Computed values

We ran r2SCAN+rVV10 on a free-standing (001) film of 6 cation layers cut from antipolar orthorhombic (Pbca) ZrO2 (indexed on a 10.1 × 5.3 × 5.1 Å cell, in-plane lattice relaxed, with areas as cut, bare) (remark: the same calculation in HSE06 missed its lab check; the k-mesh can miss a band edge) and found that its ionisation energy (from the bulk band edge, mean of both faces) is 7.19 eV.
We ran r2SCAN+rVV10 on a free-standing (111) film of 5 cation layers cut from polar orthorhombic (Pca21) Hf0.5Zr0.5O2 (polar axis c, Hf and Zr in alternate planes, with 4 × (O added as a peroxide) on each face per 45 Å² cell) (remark: not checked against measurements; the k-mesh can miss a band edge) and found that its ionisation energy (polarization's positive face) is 6.59 eV, its ionisation energy (polarization's negative face) is 7.69 eV, its electron affinity (polarization's positive face) is 4.18 eV, its electron affinity (polarization's negative face) is 5.28 eV and its calculated band gap (counting any surface states) is 2.41 eV.
We ran one-shot HSE06 on r2SCAN+rVV10 orbitals and geometries on a free-standing cubic (P-43m) HfO2(111) slab with 5 cation layers (44 Å² surface cell, 2 O swapped for NH on each of the top and bottom faces) (remark: not checked against measurements; the film left that phase as it relaxed, and what it became depends on the search; sensitive to the arrangement of H; the k-mesh can miss a band edge) and found that its ionisation energy (face with the higher vacuum level) is 6.73 eV, its ionisation energy (face with the lower vacuum level) is 4.80 eV, its electron affinity (face with the higher vacuum level) is 2.93 eV, its electron affinity (face with the lower vacuum level) is 1.00 eV and its calculated band gap (counting any surface states) is 3.80 eV.